Formula  Space group  System  Method  Result
FePdNiPt  P4/mmm  -  vdW-DF-cx  magnetic moment 1.13 μB/atom
alpha-cesium tin tribromide  -  +1% biaxial strain in the (110) plane, other dimensions held  PBEsol  hole mass (harmonic mean over directions) 0.036 m_e; energy relative to the unstrained cell 1.055 meV/atom; mean in-plane stress, positive in tension 0.487 GPa